Calculated properties

ωB97M-V/SMD//B3LYP-D4 with no outer waters run on [Cu(C6H5N3)(H2O)2]⁺(aq), distorted T-shaped, singlet, ligand bound by 1 ring N, protonated at ring N; ligand, in any protonation state: benzotriazole finished: ligand ring N–Cu Wiberg bond order = 0.27, lowest Wiberg index between copper and an aqua ligand = 0.07, highest WBI among the Cu–H2O bonds = 0.16
ωB97M-V/SMD//B3LYP-D4 with no outer waters run on aqueous [Cu(C2H3N3)(OH)], linear, singlet, ligand bound by 1 ring N, protonated at ring N; ligand, in any protonation state: 1,2,4-triazole finished: ligand ring N–Cu Wiberg bond order = 0.27, Wiberg bond index (WBI) between Cu and the hydroxo ligand = 0.30
ωB97M-V/SMD//B3LYP-D4 with no outer waters run on aqueous [Cu(C3H3N2)2]⁻, linear, singlet, ligand bound by 2 ring N; ligand, in any protonation state: imidazole finished: ligand ring N–Cu Wiberg bond order = 0.30
ωB97M-V/SMD//B3LYP-D4 with no outer waters run on [Cu(C2H4N4)(H2O)2]⁺(aq), T-shaped, singlet, ligand bound by 1 ring N, protonated at ring N; ligand, in any protonation state: 3-amino-1,2,4-triazole finished: ligand ring N–Cu Wiberg bond order = 0.28, lowest Wiberg index between copper and an aqua ligand = 0.05, highest WBI among the Cu–H2O bonds = 0.17
ωB97M-V/SMD//B3LYP-D4 with no outer waters run on [Cu(C7H6N2)(OH)(H2O)4]⁺(aq), octahedral, doublet, ligand bound by 1 ring N, protonated at ring N; ligand, in any protonation state: benzimidazole finished: ligand ring N–Cu Wiberg bond order = 0.23, Wiberg bond index (WBI) between Cu and the hydroxo ligand = 0.34, lowest Wiberg index between copper and an aqua ligand = 0.08, highest WBI among the Cu–H2O bonds = 0.10